HSE06 on r2SCAN geometries predicts that an O atom (bonded to 3 In and 2 Zn; to 2 In and 2 Zn without the defect; 2.80 Å from the defect) at an O vacancy with one H 3.7 Å away (charge +1; as H on metal; the missing O was bonded to 3 In and 1 Zn; the metals nearest to the vacant site are Zn at 1.6 Å, In at 2.1 Å, In at 2.6 Å, Zn at 3.0 Å and In at 3.0 Å) in amorphous In-Ga-Zn oxide (In:Ga:Zn = 5:1:3) (remark: such values missed their lab check; a learned potential made the glass) has a quadrupole coupling C_Q of ¹⁷O of -1.81 MHz. HSE06 on r2SCAN geometries gives an O atom (bonded to 1 In, 1 Ga and 1 Zn; 3.40 Å from the defect) at two interstitial H from a split H2 (charge 0; as one H on metal and a hydroxyl; the metals nearest to either H are In at 1.7 Å, Zn at 2.4 Å, Zn at 2.4 Å, In at 2.8 Å and Zn at 3.4 Å) in underdense amorphous InGaZnO4 of density 4.75 g/cm³ (remark: such values missed their lab check; a learned potential made the glass; the structure isn't a minimum in HSE06) a quadrupole coupling C_Q of ¹⁷O of 4.49 MHz. HSE06 on r2SCAN geometries predicts that an O atom (bonded to 2 In and 1 Ga; 2.88 Å from the defect) at interstitial H (charge -1; as H on metal; nearest metals Zn at 1.8 Å, In at 1.9 Å, Ga at 2.6 Å, Ga at 3.0 Å and In at 3.0 Å) in amorphous mixed oxide of indium, gallium and zinc in the atomic proportions 3:2:1 (remark: such values missed their lab check; a learned potential made the glass; usually not the lowest form at this charge) has a quadrupole coupling C_Q of ¹⁷O of 5.14 MHz. r²SCAN predicts that an O atom (bonded to 2 In and 1 Ga at 1.82 to 2.06 Å) in amorphous ternary oxide containing indium and gallium in a mole ratio of 2 to 1 (undefected host, quenched structure no. 7) (remark: such values missed their lab check; a learned potential made the glass) has a quadrupole coupling C_Q of ¹⁷O of 4.80 MHz and a field-gradient asymmetry η of 0.39.